DFT results

MnFe5CoGe [P2/m], P2/m-ordered, unlike-pair fraction 29%
functional: r2SCAN
remark: doubtful
heat of formation: 0.0 eV atom⁻¹

RbNaPb2Sb2 [P3m1]
functional: r2SCAN
heat of formation: -0.4 eV atom⁻¹

Sr2IrPt [R3m]
functional: LDA
remark: doubtful: it includes the strain energy of another functional's geometry
heat of formation: -0.4 eV atom⁻¹

TaRu6Al5 [Cmmm]
functional: SCAN+rVV10
remark: doubtful: it includes the strain energy of another functional's geometry
heat of formation: -0.9 eV atom⁻¹

Zr2BiAs [R-3m]
functional: AM05
heat of formation: -0.8 eV atom⁻¹

Ta4Nb7 [P-1]
functional: r2SCAN
heat of formation: 0.0 eV atom⁻¹

ZrMoSe4 [Cm]
functional: rVV10
heat of formation: -0.8 eV atom⁻¹

RuSi2 [P4/mmm]
functional: SCAN
remark: doubtful: it includes the strain energy of another functional's geometry
heat of formation: -0.5 eV atom⁻¹
measured: RuSi2 (phase not stated): formation enthalpy -16 kcal/mol (298 K)

Ga7PAs4Sb2 [R3m]
functional: PBEsol
heat of formation: -0.2 eV atom⁻¹

C5H5ClISb [P21/m]
functional: rVV10
heat of formation: 0.0 eV atom⁻¹

Mg3S2Se [R3m]
functional: PBEsol
heat of formation: -1.3 eV atom⁻¹

Mg2Cd2S3Se [Cmm2]
functional: GAM
heat of formation: -0.8 eV atom⁻¹